Simulation summary

Task: estimate the RPBE//rev-vdW-DF2 result for the reaction SiCH3* → CH3* + Si* on Si-terminated NiSi2(111) precovered with 5.2 CH3 per nm² (1.15 nm² cell) (remark: not checked against measurements).
Answer: reaction energy (each species adsorbed separately) 0.01 eV

Q: What does PBEsol ΔSCF on r²SCAN+rVV10 geometries give for a C atom (in C12H14Hf; bonded to 3 H and C; one of 2 alike) of the adsorbed product of the step O-H* + O-Hf(MeCp)2(OMe)* → (O)2Hf(MeCp)2* + MeOH (earlier: Hf(MeCp)2Me(OMe) binds at O-H and loses Me as CH4) on amorphous SiO2 with 4.1 OH per nm² (coverage 0.69 per nm²) (remark: not checked against measurements; one small patch, and a learned potential made the glass; the surface is metastable, as it has a lower form; the product may have lower forms)?
A: The core-level C 1s binding-energy shift (relative to C bonded to 3 H and C in gaseous Hf(MeCp)2Me(OMe)) is 0.10 eV.

Task: estimate the r2SCAN meta-GGA result for a Zn atom (bonded to 5 O; to 4 O without the defect; 3.82 Å from the defect) at an O vacancy (charge 0; the missing O was bonded to 3 Ga; nearest metals Ga at 1.6 Å, Ga at 2.5 Å, Zn at 2.6 Å, Ga at 2.6 Å and Ga at 3.3 Å) in non-crystalline In–Ga–Zn oxide with [In]:[Ga]:[Zn] = 1:3:2 (remark: such values missed their lab check; a learned potential made the glass; the sign means little, as η is near 1).
Answer: quadrupole coupling C_Q of ⁶⁷Zn -16.1 MHz and field-gradient asymmetry η 0.97

Task: estimate the r²SCAN on r²SCAN+rVV10 geometries result for substitutional Si on the Ga site at the 180° domain wall lying in the (11-20) plane of wurtzite GaN (the armchair inversion boundary, charge +1, one defect per 114 Å² of wall, wall moving held flat) (remark: not checked against measurements; uncorrected for its images' field, which can attract the wall).
Answer: barrier for the wall to step through the defect (easier direction) 2.807 eV, barrier for the wall to step through the defect (harder direction) 2.807 eV, highest overall climb for the wall to pass the defect (easier direction) 2.807 eV and highest overall climb for the wall to pass the defect (harder direction) 2.807 eV

Task: estimate the r2SCAN meta-GGA result for an O atom (bonded to 3 Ga; 2.46 Å from the defect) at an O vacancy holding two H (charge 0; as two H on metals; the missing O was bonded to 3 Ga; nearest metals Ga at 2.0 Å, Ga at 2.1 Å, Ga at 2.5 Å, Ga at 3.4 Å and In at 3.5 Å) in a-In-Ga-O (cation ratio In:Ga = 1:5) (remark: such values missed their lab check; a learned potential made the glass).
Answer: quadrupole coupling C_Q of ¹⁷O 5.02 MHz and field-gradient asymmetry η 0.88

Task: estimate the r2SCAN meta-GGA result for bismuth replacing aluminum in Ru-Al compound Ru2Al3 (I4/mmm) (the lowest of the inequivalent sites, rich limits set by the pure elements or spontaneous vacancies, ignoring other compounds) (remark: not checked against measurements).
Answer: solution energy (Ru-rich, Bi from bulk Bi) 1.78 eV and solution energy (Al-rich, Bi from bulk Bi) 3.06 eV

Q: What does HSE06 ΔSCF on r²SCAN+rVV10 geometries give for a surface Al atom (bonded to 5 O, and to Cl of the adsorbate; 1.6 Å below the adsorbate-free surface's top heavy atom) beside reacted SiCl4 (split into Cl3Si (on O) and Cl (on Al)) on hydroxyl-terminated alpha-Al2O3(1-102) with 4.1 terminal and 4.1 bridging OH groups per square nanometer (coverage 0.82 per nm²) (remark: its lab check passed, but had no case like this; its calibration, in a metal, may not carry over; other products may be lower)?
A: The core-level Al 2p3/2 binding energy (from the vacuum level of the adsorbate-free surface, calibrated to one measured line) is 79.21 eV.

Q: What does PBEsol + Landauer transport give for the asymmetric 48.9° grain boundary (1 -4 0)/(-10 -2 7) (Σ51) in fluorite PtAl2 (remark: the same calculation in r2SCAN missed its lab check on pure metals' clean boundaries)?
A: The specific resistance is 0.973 fΩ m², the mean electron reflection probability (incident from the (1 -4 0) grain) is 47.7 %, the mean electron reflection probability (incident from the (-10 -2 7) grain) is 46.6 % and the Landauer conductance per area is 0.4848 ×10¹⁵ S/m².

Task: estimate the r2SCAN meta-GGA result for the C_Si defect near the SiO2/4H-SiC(11-20) interface after nitridation of the SiO2 (6.8 Å into the 4H-SiC from interface 1, at a site bonded to 4 C) (remark: one site in one model; the same calculation in HSE06 missed its lab check).
Answer: effective correlation energy U (charge 0) 4.14 eV

Task: estimate the optB88-vdW//rev-vdW-DF2 result for the reaction Hf(HN(CH3)2)(N(CH3)2)3(NH)* → Hf(N(CH3)2)3(NH)* + HN(CH3)2* on Hf/N-terminated HfN(100) (remark: the same calculation in rev-vdW-DF2 missed its lab check; no saddle was found on the path).
Answer: energy of the proposed path's top above the adsorbed reactant 0.60 eV

Q: What does optB88-vdW on rev-vdW-DF2 geometries give for an ordered monolayer of the thiol C11H25NS (R-SH → RS* + ½ H2, R = 11-aminoundecyl) on pristine Ag(111) (3.97 molecules per nm², 2 per cell) (remark: this kind of calculation missed its lab check; without the metal adatoms that real thiolates bind; such changes were mostly too negative; noisy by about 0.05 eV)?
A: The change in work function on coating is -0.67 eV.

Task: estimate the r²SCAN+rVV10 result for Nb_2 cluster on monolayer MoSe2 (unreacted with the surface) (remark: this method missed its lab check; rests on an intact structure that is metastable against reacting with the surface).
Answer: energy of the heaped or upright form less the flat-lying form 0.61 eV

Q: What does HSE06 hybrid DFT give for the aluminum-titanium pair (Al(Si)–Ti(Hf)) in zircon-type HfSiO4 (charge 0, spin 1/2, about Cs symmetry, nucleus: O with 1 Al at 1.83 Å, 1 Ti at 2.12 Å and 1 Hf at 2.41 Å, with the most spin)?
A: The net p spin on the atom (in its PAW sphere) is 0.693 electrons.

Task: estimate the PBEsol (partly with r²SCAN force constants) + T-matrix and Boltzmann transport result for zinc replacing silicon in 4H-SiC (4H polytype, hexagonal (h) Si site, charge -1, 1 unpaired electron, no free-carrier scattering, 1e20 defects/cm³, averaged over directions) (remark: the same calculation in r2SCAN missed its lab check on dopants that give free carriers; the defect's scattering is probably a little low; leaves out scattering by the defect's spin or reorientation; rough, as its electronic state depends on the k-points; sensitive to a small gap between the defect's levels).
Answer: reduction of the lattice thermal conductivity at 300 K 61 % and added thermal resistivity at 300 K 3.6 m K/kW

Q: What does rev-vdW-DF2 give for an ordered monolayer of the carboxylic acid C5H10O2 (R-COOH → RCOO* + H*, R = butyl, H* on a surface anion) on uncovered (110) surface of SnO2 with the rutile structure (3.11 molecules per nm², 2 per cell) (remark: this kind of calculation missed its lab check; sensitive to the slab's thickness)?
A: The monolayer thickness (from the uncoated surface's top atom to the molecules', not counting H) is 3.7 Å.

Task: estimate the LAK on r²SCAN geometries result for an O atom (bonded to 1 In and 2 Ga; 2.91 Å from the defect) at an O vacancy holding one H (charge -1; as H on metal; the missing O was bonded to 2 In and 2 Ga; nearest metals Ga at 1.8 Å, In at 2.3 Å, In at 2.6 Å, Ga at 3.4 Å and Ga at 3.5 Å) in a-In-Ga-O (cation ratio In:Ga = 3:1) (remark: such values missed their lab check; a learned potential made the glass; the structure isn't a minimum in HSE06; it may ionize in a larger cell; metals trap two of the electrons, and in HSE06 such forms are almost never as stable as charge +1; includes a lasting rearrangement of the glass).
Answer: quadrupole coupling C_Q of ¹⁷O 3.54 MHz

Task: estimate the DFT (PBEsol) result for a free-standing 2.98 nm thick (10-10) film of Co (P6_3/mmc) (28 atomic layers, both faces Co-terminated and cut 0.71 Å above the next layer) (remark: this method missed its lab check on elements' work functions).
Answer: work function 4.85 eV

Task: estimate the r²SCAN ΔSCF on r²SCAN+rVV10 geometries result for a surface Mo atom (bonded to 10 Mo, and to 2 C and Ru of the adsorbate; 0.2 Å above the adsorbate-free surface's top heavy atom) beside intact adsorbed RuCp2 on pristine Mo(110) (coverage 0.89 per nm²) (remark: its lab check passed, but had no case like this; partly dissociated, with a bond stretched by over 18%).
Answer: core-level Mo 3d5/2 binding energy (from the Fermi level, calibrated to one measured line) 228.11 eV, core-level Mo 3d5/2 binding-energy shift (relative to the substrate's own line) 0.21 eV, initial-state part of the Mo 3d5/2 shift (relative to the substrate's own line) 0.33 eV and final-state (screening) part of the Mo 3d5/2 shift (relative to the substrate's own line) -0.12 eV

Q: What does PBEsol on HSE06 geometries give for the calcium-magnesium pair (Ca(Al)–Mg(Al)) in wurtzite AlN (charge 0, spin 1, about Cs symmetry, nucleus: N with 3 Al at 1.92 to 1.94 Å and 1 Ca at 2.22 Å, with the most spin) (remark: the ground state is unsure)?
A: The isotropic ¹⁴N hyperfine coupling a is 7.53 MHz, the axial ¹⁴N hyperfine coupling b (A∥ = a + 2b) is 12.8 MHz, the quadrupole coupling eQVzz/h of ¹⁴N is 3.28 MHz and the net spin on the atom (in its Voronoi cell) is 0.547 electrons.

Task: estimate the HSE06 hybrid DFT result for iridium replacing hafnium in baddeleyite-type HfO2 (charge -2, spin 1/2, about C1 symmetry, nucleus: Hf with 7 O at 2.05 to 2.27 Å and 1 Ir at 2.85 Å, 2.85 Å from the atom with the most spin) (remark: hardly checked against measurements for such a metal; this charge is never the stable one; the isotropic part lacks core polarization).
Answer: isotropic ¹⁷⁷Hf hyperfine coupling a -5.33 MHz and axial ¹⁷⁷Hf hyperfine coupling b (A∥ = a + 2b) -0.42 MHz

Task: estimate the rev-vdW-DF2 result for atomic C adsorbed on Ru/Si-terminated CsCl-type RuSi(110) precovered with 14.4 Si per nm² (0.97 nm² cell) (remark: the surface itself rearranges).
Answer: shortest bond from adsorbate C to surface Si 1.83 Å

Q: What does transition-state theory on r²SCAN+rVV10 give for a single Mo adatom at a B step (with a triangular microfacet) of Mg(0001) (remark: this method missed its lab check on barriers; the adatom is metastable, as it's lower once it enters or rearranges the surface; functionals disagree on its spin; only a scale, as the barrier is under 3 kT)?
A: The rate per path of hopping along the step's foot (400 °C) is 8.6e+10 s⁻¹.

Task: estimate the r²SCAN + T-matrix and Boltzmann transport result for interstitial nitrogen in bromellite (BeO) (charge -1, no free-carrier scattering, 1e20 defects/cm³) (remark: this method missed its lab check on dopants that give free carriers; the defect's scattering is probably a little low).
Answer: lattice thermal conductivity at 300 K (perpendicular to c) 156 W/(m K) and lattice thermal conductivity at 300 K (along c) 152 W/(m K)

Q: What does r²SCAN with half a core hole give for an O atom (neighbours Ga at 1.80 Å (which has 4 O), In at 2.13 Å (5 O), In at 2.20 Å (5 O); 2.74 Å from the defect) at an O vacancy (charge 0; the missing O was bonded to 2 In and 2 Ga; nearest metals Ga at 1.8 Å, In at 1.9 Å, Ga at 2.4 Å, In at 2.6 Å and Ga at 3.4 Å) in a-InGaZnO4 (low density, 5.53 g/cc) (1 eV broadening, energy scale calibrated to ZnO's measured peak) (remark: not checked against measurements; a learned potential made the glass)?
A: The peak cross-section of the O K-edge absorption (1st of 3 peaks) is 0.98 Mb, the peak cross-section of the O K-edge absorption (2nd of 3 peaks) is 1.16 Mb and the peak cross-section of the O K-edge absorption (3rd of 3 peaks) is 0.50 Mb.

Q: What does r²SCAN+rVV10//rev-vdW-DF2 give for the elementary step CH3CH2I* → C2H5* + I* on CH2CHCH2-covered Ir(111) with 2.9 preadsorbed CH2CHCH2 per nm² (1.03 nm² cell) (remark: the same calculation in rev-vdW-DF2 missed its lab check on clean surfaces' barriers; the program warned about an electronic state; the layer rearranges into a higher form than its reference, and a lower one may exist)?
A: The activation barrier from the adsorbed reactant is 0.45 eV, the reverse activation barrier from the separately adsorbed products is 1.90 eV and the energy of the transition state less that on the clean surface, both relative to the gas is 0.65 eV.

Q: What does ωB97X-D3(BJ) give for the reactant complex of the gas-phase protolysis Pt(CH3)2Cp(OH) + H2O → Pt(CH3)Cp(OH)2 + CH4 (singlet)?
A: The H-C distance (bond that the reaction forms) is 4.16 Å and the H-C Mayer bond order (bond that the reaction forms) is 0.00.

Task: estimate the rev-vdW-DF2 result for the band of the twist of CH2 bonded to C and N (mixed with the rock of CH3 bonded to C; one mode per cell) at the reacting site after the step N-Hf(NH2)(NEtMe)2* + NH3 → N-Hf(NH2)2(NEtMe)* + HNEtMe (earlier: Hf(NEtMe)4 binds at N-H and loses NEtMe as HNEtMe, then NH3 replaces the grafted group's NEtMe with NH2, releasing HNEtMe) on β-Si3N4(0001) with surface densities of 6.0 nm⁻² for NH2 and 6.0 nm⁻² for NH (1.5 nm² cell) (remark: not checked against measurements; the product may have lower forms).
Answer: infrared intensity (per cell, field normal to the surface) 0.0 km/mol

Q: What does RPBE//rev-vdW-DF2 give for CH3OH* + Cl* → CH3O* + HCl* on Ru(0001) (5.9 Cl/nm² precoverage) (1.02 nm² cell) (remark: not checked against measurements)?
A: The reaction energy (each species adsorbed separately) is 1.11 eV.

Q: What does LDA on PBEsol geometries give for randomly placed interstitial O atoms in VSi2 (vanadium silicide) (P6_222) (3.2 per 100 lattice sites, begun with parallel moments) (remark: the interstitials may not be on their most stable site)?
A: The mean size of an atom's magnetic moment is 0.00 μB and the largest size of an atom's magnetic moment is 0.00 μB.

Q: What does HSE06 on r²SCAN geometries give for an O atom (bonded to 1 In and 2 Ga; 3.81 Å from the defect) at an O vacancy (charge +2; the missing O was bonded to 2 In and 1 Ga; nearest metals Ga at 2.0 Å, In at 2.4 Å, In at 2.4 Å, Zn at 3.1 Å and Ga at 3.3 Å) in amorphous In-Ga-Zn oxide (In:Ga:Zn = 2:1:2) (remark: such values missed their lab check; a learned potential made the glass)?
A: The quadrupole coupling C_Q of ¹⁷O is 5.95 MHz.

Q: What does r2SCAN meta-GGA give for an O atom (bonded to 1 In, 1 Ga and 2 Zn; 2.72 Å from the defect) at interstitial H (charge -1; as H on metal; nearest metals Zn at 1.7 Å, In at 1.9 Å, Zn at 2.2 Å, Zn at 3.3 Å and Zn at 3.3 Å) in non-crystalline In–Ga–Zn oxide with [In]:[Ga]:[Zn] = 5:1:6 (remark: not checked against measurements; a learned potential made the glass; usually not the lowest form at this charge; without the cell's charged background, about 0.2 eV higher per unit of positive charge; with the core hole its sign may differ)?
A: The initial-state O 1s binding-energy shift (relative to its element's mean in the defect-free film) is 0.32 eV and the initial-state O 1s binding-energy shift (relative to the same atom without the defect) is -0.57 eV.

Task: estimate the BEEF-vdW on rev-vdW-DF2 geometries result for an ordered monolayer of the alkyne C10H18 (R-C≡CH → RCC* + ½ H2, R = octyl) on pristine Pt(111) (3.75 molecules per nm², 1 per cell) (remark: this kind of calculation missed its lab check; such changes were mostly too negative).
Answer: change in work function on coating -2.18 eV